| formula | space group | system | method | result |
|---|---|---|---|---|
| BeCN2 | - | film with its surfaces parallel to the (100) planes, around 9 Å in thickness, indices relative to the ordered structure's axes, outermost C exchanged for Si | PBEsol | calculated E_gap 0.5 eV |
| hexagonal Y2ScGa6 | P6/mmm, No. 191 | (10-10) facet, 19.0 Å slab | HSE06 | calculated E_gap 0.0 eV |
| tetragonal ScPt2Zn | P4/mmm, No. 123 | - | HSE06 | density of states within about 0.2 eV of the Fermi energy 0.193 states/eV per atom; Fermi velocity averaged over the Fermi surface 10.36 10⁵ m/s |
| tetragonal Ru4RhAl5 | P4/mmm, No. 123 | - | PET-OMAD-S (machine-learned potential) | formation enthalpy -0.7 eV atom⁻¹ |